First-principles data

| formula | symmetry | method | interband part of Im ε(ω) at a photon energy of 3 eV | interband part of Im ε(ω) at a photon energy of 5 eV |
|---|---|---|---|---|
| orthorhombic NiAsTe | Pmn21 | DFT (r2SCAN) | 17 | 7.4 |